First-principles data

| Formula | Symmetry | Functional | Result |
|---|---|---|---|
| Ca<sub>2</sub>CuN<sub>2</sub>Ni | Pmmm | r²SCAN | mean Bader basin volume (Ca) 12.7 Å³; mean Bader basin volume (Cu) 17.3 Å³; mean Bader basin volume (Ni) 18.0 Å³; mean Bader basin volume (N) 14.3 Å³ |
| Ti4NiZn5 | P4/mmm | r²SCAN | mean Bader basin volume (Ti) 12.2 Å³; mean Bader basin volume (Ni) 12.5 Å³; mean Bader basin volume (Zn) 17.0 Å³ |